Computed values

[PBEsol on HSE06 geometries] wurtzite GaN, tin replacing gallium adjacent to hydrogen at an interstitial site (Sn_{Ga}–H_{i}), q = +1, S = 1/2, approximate Cs symmetry (remark: this charge is never the stable one): net spin on all the Ga atoms = 0.07 electrons, net spin on all the H atoms = 0.05 electrons, net spin on all the N atoms = 0.52 electrons, net spin on all the Sn atoms = 0.35 electrons